First-principles data

According to r2SCAN meta-GGA, Rb3(B12H12)I [R-3m] has an I quadrupolar coupling magnitude of 47.3 MHz and a max. NQR freq. (I) of 14.2 MHz.